1. CuAu₃Ga₂Al₂Te₈ [P4̄], temperature: 600, bands: hse06, carriers: holes, doping: 19: phonons at Γ and the response to a field (r2SCAN) static relative permittivity supplied to AMSET 15.2, effective phonon energy for polar optical scattering 14 meV
2. Si₃Te₅Se [P2₁/c], temperature: 300: Boltzmann equation in r2SCAN orientationally averaged κ_lat at 300 K from r2SCAN 0.83 W/mK, lowest directional κL at 300 K (r2SCAN, phonon BTE) 0.59 W/mK, κph anisotropy ratio (max/min, 300 K, r2SCAN-BTE) 1.64, average phonon broadening relative to mode frequency at 300 K from the BTE with the r2SCAN functional 1.01 %, proportion of κL due to wave-like phonon tunnelling at 300 K (Boltzmann equation, r2SCAN) 13.65 %
3. Li₃CdZn₂In₃As₃P₃ [Pmm2]: r2SCAN r2SCAN-calculated ε_inf 10.98
4. CuB₂P₅ [I4̄2m]: r2SCAN magnetic moment 0.00 μB per atom
5. InZrS₃ [P3̄1m]: HSE06 calculated minimum vertical gap between the valence and conduction bands 0.90 eV
6. Bi2O2S [Pnnm]: r2SCAN+rVV10 with the gap of HSE06, with independent particles extinction coefficient k of the film at 248 nm 2.57, film n at 248 nm 3.09
7. LuScAl₂O₆ [Pmc2₁]: r2SCANh calculated band gap Eg 6.01 eV
8. Li2TiS3 [C2/c]: r2SCAN volume 16.4 A^3/atom